Simulation summary

At the r2SCAN + Landauer transport level, the asymmetric 69° grain boundary (-3 -7 5)/(3 -1 11) in L10 TiAl (remark: this method missed its lab check on pure metals' clean boundaries; without spin, though a magnetic state lies lower; its magnetic state is unsure) shows a specific resistance of 1.86 fΩ m², a mean electron reflection probability (incident from the (-3 -7 5) grain) of 62.4 %, a mean electron reflection probability (incident from the (3 -1 11) grain) of 57.4 % and a Landauer conductance per area of 0.3218 ×10¹⁵ S/m².